Within r2SCAN meta-GGA, HfNbSn in P4/nmm, tetragonal is found to have a principal component of the electric field gradient at the hafnium site of -13.8 ×10²¹ V/m², a quadrupole asymmetry parameter for hafnium of 0.00, a magnitude of CQ(Hf) of 1125 MHz, a highest Hf NQR frequency of 241 MHz, a principal component of the electric field gradient at the niobium site of 2.13 ×10²¹ V/m² and a quadrupole asymmetry parameter for niobium of 0.00.